Simulation summary

At the transition-state theory on r2SCAN+rVV10 level, the reaction MoO2Cl2 → MoOCl2* + O* at a full inhibitor layer of pyridine (bound by pyridine → C5H4N* + ½ H2; 4.6 per nm²) on clean Mo(110) (supercell area 1.54 nm², p_gas = 10 Pa) (remark: not checked against measurements; from a constrained structure, not a true saddle; other bonds change too; the adsorbed precursor is ionized, so this holds only at about one per cell; the inhibitors move aside, over an unknown barrier; the rate leaves out the wait in a deeper state, so may be far too fast; the top may be a constrained point on the way into the layer; the top may be too high; with estimated vibrations) shows a log10 of the attempt frequency for reaction from the adsorbed state in s⁻¹ at 400 °C of 11.8. According to transition-state theory on r2SCAN+rVV10, the reaction MoCl5 → MoCl4* + Cl* at a full inhibitor layer of butylphosphonic acid (bound by BuPO3H2 + OH* → PC4H10O3* + H2O; 3.4 per nm²) on amorphous MoO3 surface bearing 4.1 OH groups per square nanometer, a model of the native oxide on Mo metal (supercell area 1.46 nm², p_gas = 10 Pa) (remark: not checked against measurements; a lower path may exist; a product has no bond to the surface, and might desorb; a structure isn't fully relaxed; a surface atom is drawn up, over an unknown barrier; from a constrained structure, not a true saddle; may be too low, as electrons probably enter the slab's coarsely sampled conduction band; one patch of a glass that a learned potential made; the product can fall back, so it assumes a further step that takes 1 s; with estimated vibrations) has a log₁₀ of the net reaction rate per surface site (s⁻¹) at 250 °C, side reactions ignored of -1.6, a log₁₀ of the net reaction rate per surface site (s⁻¹) at 400 °C, side reactions ignored of -4.3 and a log₁₀ of the net reaction rate per surface site (s⁻¹) at 550 °C, side reactions ignored of -6.0. At the transition-state theory on HSE06-D3(BJ)//r2SCAN+rVV10 level, the reaction Hf(NMe2)4 → Hf(NMe2)3* + NMe2* (Hf(NMe2)4 = tetrakis(dimethylamido)hafnium) at a full inhibitor layer of butanethiol (bound by BuSH → C4H9S* + H*; 0.8 per nm²) on bare amorphous HfO2 substrate (supercell area 1.19 nm², p_gas = 10 Pa) (remark: not checked against measurements; an unconfirmed saddle; one patch of a glass that a learned potential made; with estimated vibrations) shows an Ea(from adsorbed state, 250 °C) in the Arrhenius rate law of 1.32 eV, a log10 of the first-order rate constant for reaction of the adsorbed species, in s⁻¹, at 250 °C of 0.4, a log10 of the backward rate constant (s⁻¹) at 250 °C of 8.5 and a log10(r_fwd / s⁻¹) per site at 250 °C, reverse reaction neglected of 0.4. At the transition-state theory on optB88-vdW//r2SCAN+rVV10 level, the reaction O-H* + AsH3 → O-AsH2* + H2 (with that O pulled off the surface in the product's settled form, so that the unit has no bond to the surface) on amorphous Al2O3 surface with an OH density of 7.2 nm⁻² (supercell area 1.11 nm², p_gas = 10 Pa) (remark: not checked against measurements; a product has no bond to the surface, and might desorb; includes a surface proton's move; one patch of a glass that a learned potential made; the slab has a lower form) shows a log10 of the first-order rate constant for desorption of the gaseous product in s⁻¹ at 250 °C of 12.9. At the r2SCAN+rVV10 level, the reaction HfCl4 → HfCl3* + Cl* on RuO2 (110), bare (1.18 nm² supercell) (remark: r2SCAN+rVV10's magnetism here may be an artefact) shows a partial charge of the reacting Ru atom at the transition state from Bader analysis of 1.75 e, a partial charge of the reacting Hf atom at the transition state from Bader analysis of 2.52 e and a partial charge of the reacting Cl atom at the transition state from Bader analysis of -0.64 e. At the ωB97M-V//r2SCAN+rVV10 level, bis(N,N'-diisopropylacetamidinato)manganese adsorbed on a full inhibitor layer of (dimethylamino)trimethylsilane (bound by SiMe3(NMe2) + H* → SiC3H9* + C2H7N; 0.7 per nm²) on SiOCH model surface of methylated a-SiO2 (2.8 Si-CH3/nm², 1.4 OH/nm²) (1.45 nm² supercell) (remark: not checked against measurements; one patch of a glass that a learned potential made; the slab may have a lower form) shows a molecular ΔE_ads (negative for binding) of -1.13 eV. According to transition-state theory on r2SCAN+rVV10, the reaction C6H15O3Si* → C6H14O3Si + H* at a full inhibitor layer of trimethoxy(propyl)silane (bound by Si(nPr)(OMe)3 → SiC6H15O3* + ½ H2; 1.8 per nm²) on clean Pt(111) (1.67 nm² supercell) (remark: this method missed its lab check on layers' densities and losses) has an Ea(forward, 250 °C) in the Arrhenius rate law of 0.71 eV, a log10 of the forward-reaction A-factor (in 1/s) at 250 °C of 13.9, a decadic logarithm of the rate constant for the forward step in s⁻¹ at 250 °C of 7.1, a log10 of the backward rate constant (s⁻¹) at 250 °C of 9.0, an Ea,des of the gaseous product at 250 °C (Arrhenius) of 1.62 eV and a log10(A_des / s⁻¹) for the gaseous product at 250 °C of 20.5. At the transition-state theory on r2SCAN+rVV10 level, the reaction [C5H7O2]* + Mo(C6H6)2 → [C5H7O2]Mo(C6H6)* + C6H6 at a full inhibitor layer of acetylacetone (enol) (bound by Hacac + NH2* → C5H7O2* + NH3; 3.4 per nm²), less one molecule per cell, on non-crystalline Si3N4 with 4.3 surface NH2 and 4.3 surface NH per square nanometer (supercell area 1.16 nm², p_gas = 10 Pa) (remark: not checked against measurements; from a constrained structure, not a true saddle; its edge-sharing tetrahedra may be unusually reactive; one patch of a glass that a learned potential made; the slab has a lower form; with estimated vibrations) shows an Ea(from adsorbed state, 250 °C) in the Arrhenius rate law of 1.26 eV, a log10 of the attempt frequency for reaction from the adsorbed state in s⁻¹ at 250 °C of 12.2 and a log10 of the first-order rate constant for reaction of the adsorbed species, in s⁻¹, at 250 °C of 0.1.